[GGA-PBEsol] PbRuSr2O6 [P4/mmm, tetragonal]: magnetic moment = 0.2 μB/atom
[PET-MAD-S 1.6 (machine-learned potential)] InBP2 [P3m1, trigonal]: lowest optical phonon at the zone centre (negative if imaginary) = 96.77 cm⁻¹